Crystal	Symmetry	Theory	Volume [Å³/atom]
Ca1 Cu1 O3 Y1	P21/m, #11	DFT (r2SCAN)	14.3